{"compound": "ordered FeSn0.8Si0.2", "space_group": "P4/mmm", "method": "WC", "total magnetic moment per atom [μB per atom]": 0.0}